Computed values

| Compound | Case | Method | Remark | Overall reaction energy, normalised to the number of atoms removed [eV] |
|---|---|---|---|---|
| α-AlF3(01-12) with a single AlF3 ad-unit | reaction Al* + 3 F* + 2 C2H6(g) → AlF(C2H5)2(g) + 2 HF(g) at the added Al atom (originally bonded to 5 F), 1.92 nm^2 surface supercell | r²SCAN+rVV10 | this method missed its lab check on which materials etch | 7.52 |
| (100) surface of β-ZrF4 | reaction Zr* + 4 F* + 2 CH3OH(g) → Zr vacancy + ZrF2(OCH3)2(g) + 2 HF(g) at a top Zr atom (originally bonded to 6 F), 1.54 nm^2 surface supercell | r²SCAN+rVV10 | this method missed its lab check on which materials etch | 4.28 |